{"formula": "ferroelectric Pca2_1 ZrO2(001) film sandwiched between Ti-terminated TiN(111) electrodes under short-circuit conditions", "case": "8 cation planes thick, rock-salt TiN strained to fit the film, abrupt single-domain model, polarization counted from cubic fluorite, with 1/2 O removed for each outermost cation at its top interface", "xc": "PBEsol on r2SCAN+rVV10 geometries", "remark": "not checked against measurements; a band edge is near the Fermi level in r2SCAN+rVV10, so carriers may spill into the film; electrons in the film probably pin an interface's barrier", "ΦBn(P↑) − ΦBn(P↓), averaged over both interfaces [eV]": -0.13}
{"formula": "a shorted capacitor of polar (Pca21) Hf0.5Zr0.5O2 (001) between RuAl(110) electrodes", "case": "8 cation planes thick, ordered alloy, CsCl-type RuAl strained to fit the film, abrupt single-domain model, polarization counted from cubic fluorite, with 1/2 H added for each outermost cation at its top interface", "xc": "TASK on r2SCAN+rVV10 geometries", "remark": "not checked against measurements", "ΦBn(P↑) − ΦBn(P↓), averaged over both interfaces [eV]": 0.19}
{"formula": "a shorted capacitor of polar (Pca21) Hf0.5Zr0.5O2 (111) between Ir(111) electrodes", "case": "6 cation planes thick, ordered alloy, fcc Ir strained to fit the film, abrupt single-domain model, polarization counted from cubic fluorite, with 1/2 O removed for each outermost cation at its top interface", "xc": "r2SCAN+rVV10", "remark": "not checked against measurements", "ΦBn(P↑) − ΦBn(P↓), averaged over both interfaces [eV]": -0.11, "excess energy of the P↑ state over the P↓ state [J m⁻²]": 0.03, "first-order estimate of the voltage applied to the top electrode for equal stability of both polarities [V]": -0.05}